DFT results

dimercury oxide (P3121, #152) / r2SCAN+rVV10 / total magnetic moment per atom 0.00 Bohr magnetons per atom